MnFe$_2$MgN in P4/mmm, #123
functional: WC
N(E) within ~0.2 eV of E$_F$: 0.817 states/eV per atom
degree of spin polarisation around E$_F$: -21.21 %
largest atomic spin magnetic moment: 1.322 μ_B

Ti$_2$Ta$_2$Nb$_2$C$_3$ in C2/m, #12, -0.75% uniaxial strain along [100]
functional: r2SCAN meta-GGA
N(E) within ~0.2 eV of E$_F$: 0.451 states/eV per atom
strain energy E$_s$: 0.267 meV atom⁻¹
uniaxial stress (tension positive): -0.883 GPa